SiH4* → SiH3* + H* on Ru(0001) precovered with 1.3 hfac nm⁻², 1.59 nm² cell, hfac: hexafluoroacetylacetonate by rev-vdW-DF2 (remark: this method missed its lab check on clean surfaces' barriers; no saddle, as the path falls straight to the products; a reactant or product has no intact minimum) → peak energy of the proposed pathway relative to the adsorbed products at infinite separation 0.28 eV, Ea,app along the proposed path (gas-phase reactant as reference) -2.96 eV
SiH3CH3* → SiH2CH3* + H* on Cl-precovered, Si-terminated NbSi2(10-12) (9.1 Cl/nm²), slab cell with a surface area of 1.53 nm² by rev-vdW-DF2 (remark: this method missed its lab check on clean surfaces' barriers; the surface itself rearranges; the layer rearranges into a higher form than its reference, and a lower one may exist; the layer rearranges into a lower form than its reference; the layer has a lower arrangement that the search missed; the search may have missed a lower arrangement of the layer; may include a further rebuilding of the surface; the barrier may be far too high, as the top wasn't joined to the reactant; getting through the layer probably has a higher barrier; no saddle, as the path falls straight to the products) → peak energy of the proposed pathway relative to the adsorbed products at infinite separation 0.32 eV